Simulation summary

CuNi₂Mg₂Sc₅ (P4/mbm, no. 127) by r2SCAN => field gradient Vzz (Mg) -0.36 ×10²¹ V/m², field gradient's asymmetry (Mg) 0.73, quadrupole coupling size (Mg) 1.74 MHz, highest NQR line (Mg) 0.481 MHz, field gradient Vzz (Ni) 4.82 ×10²¹ V/m², field gradient's asymmetry (Ni) 0.97
perovskite ZrCaS₃ (Pnma, no. 62) by r2SCAN => field gradient Vzz (Ca) -1.89 ×10²¹ V/m², field gradient's asymmetry (Ca) 0.65, quadrupole coupling size (Ca) 1.86 MHz, highest NQR line (Ca) 0.381 MHz, field gradient Vzz (Zr) 1.88 ×10²¹ V/m², field gradient's asymmetry (Zr) 0.77
C3H10Mn2N2Se2 (Cmc21) by r2SCAN+rVV10 => field gradient Vzz (N) -6.80 ×10²¹ V/m², field gradient's asymmetry (N) 0.38, quadrupole coupling size (N) 3.36 MHz, highest NQR line (N) 2.84 MHz, field gradient Vzz (Mn) -2.13 ×10²¹ V/m², field gradient's asymmetry (Mn) 0.57
U₂LiK₃Te₆ (C2/m, no. 12) by r2SCAN+rVV10 => field gradient Vzz (Li) 0.01 ×10²¹ V/m²